Computed values

crystal & space group & case & method & remark & result \\
\hline
Al2As8Ga5In & #8 & - & DFT-PBE & - & harmonic mean of the directional hole effective masses 0.075 m₀; In3Ga5As8–Al3Ga5As8 mixing energy (Cm endmembers as reference) 2.039 meV atom⁻¹ \\
SSeZr & #156 & two-dimensional crystal, 3 layers & PBE+D3(BJ) & - & harmonic mean of the directional hole effective masses 0.214 m₀ \\
AlAs2In2P & #6 & - & DFT-PBEsol & - & harmonic mean of the directional hole effective masses 0.091 m₀ \\
La4AgAuCu2Se8 & P2 & - & r2SCAN+D4 & - & harmonic mean of the directional hole effective masses 0.930 m₀ \\
Mo3S4Se2 & #8 & two-dimensional crystal, 1 layer & PBE+D3(BJ) & - & harmonic mean of the directional hole effective masses 0.636 m₀ \\
GeO6Ti2 & #21 & - & DFT (r2SCAN) & - & harmonic mean of the directional hole effective masses 2.333 m₀ \\
SSeSi & - & two-dimensional crystal & DFT (LDA) & - & harmonic mean of the directional hole effective masses 0.389 m₀ \\
GaInS3 & #9 & - & DFT (r2SCAN) & doubtful & harmonic mean of the directional hole effective masses 0.886 m₀ \\